Simulation summary

Sr2AuN (R3m), (11-20) surface, 7.6 Å film by DFT (r2SCAN) → electron affinity 1.63 eV
CrBr2 (P4_2/mnm, #136), (001)-oriented surface, 3.7 Å thick film by vdW-DF2 → electron affinity 5.25 eV
Pb4SnSSe4 (I4/m, #87), (110)-oriented surface, 13.5 Å thick film by hybrid DFT (HSE06) → electron affinity 3.36 eV
BeCN2 (I-42d, #122), (110)-oriented surface, 8.1 Å thick film by r²SCAN+D4 → electron affinity 1.78 eV
KMg2Cd2As3 (R-3m), (11-20) surface, 4.4 Å film by hybrid DFT (HSE06) → electron affinity 2.72 eV
GeSi2O6 (C2/c, #15), (001)-oriented surface, 9.0 Å thick film by vdW-DF3-opt1 → electron affinity 6.01 eV
CdZn2S3 (Cc, #9), (010)-oriented surface, 11.7 Å thick film by PBEsol+D3(BJ) → electron affinity 4.08 eV
BaZnO2 (Pna21), (010) surface, 7.3 Å film by r²SCAN+D3(BJ) → electron affinity 1.60 eV